r2SCAN run on LiBeN [P4/nmm, tetragonal] finished: Debye sound velocity = 6.70 km/s, maximum speed of sound in any direction = 12.05 km/s, minimum sound velocity over all directions = 4.63 km/s, polycrystalline specific acoustic impedance ρv_L = 24.2 MRayl, amorphous limit of the lattice thermal conductivity at room temperature from the Cahill model = 1.91 W/(m·K)
r2SCAN run on B4AsP3 [P3m1, trigonal] finished: Debye sound velocity = 7.37 km/s, maximum speed of sound in any direction = 10.94 km/s, minimum sound velocity over all directions = 6.29 km/s, polycrystalline specific acoustic impedance ρv_L = 37.0 MRayl, amorphous limit of the lattice thermal conductivity at room temperature from the Cahill model = 1.59 W/(m·K)
r2SCAN run on LiGaSi2N4 [I-4, tetragonal] finished: Debye sound velocity = 6.22 km/s, maximum speed of sound in any direction = 10.55 km/s, minimum sound velocity over all directions = 4.25 km/s, polycrystalline specific acoustic impedance ρv_L = 38.5 MRayl, amorphous limit of the lattice thermal conductivity at room temperature from the Cahill model = 1.66 W/(m·K)
r2SCAN run on rutile MgF2 finished: Debye sound velocity = 4.56 km/s, maximum speed of sound in any direction = 8.34 km/s, minimum sound velocity over all directions = 2.76 km/s, polycrystalline specific acoustic impedance ρv_L = 23.8 MRayl, amorphous limit of the lattice thermal conductivity at room temperature from the Cahill model = 1.39 W/(m·K)